Task: estimate the PBEsol result for Ba2Pt6Si in C2/m.
Answer: average distance from the Ba site to its 17 nearest neighbors 3.353 Å